DFT results

ClF3/fluorinated w-ZnO(10-10) (11.9 F nm⁻²), intact molecule, surface coverage 0.75 nm^-2 by r2SCAN+rVV10 (remark: the surface is metastable, as it has a lower form; at best metastable, as a reacted form is lower in r2SCAN+rVV10) => length of the shortest adsorbate-to-surface F-Zn bond 2.09 Å, maximum adsorption-induced Cl–F bond length change 0.259 Å